compound	symmetry	case	method	static εr
rubidium hydride	R3m, No. 160	-	PBEsol	7.9
Cu₂ScYO₂Te₂	P4mm, No. 99	on the lattice of YScCu2O2Se2	PBEsol	18.6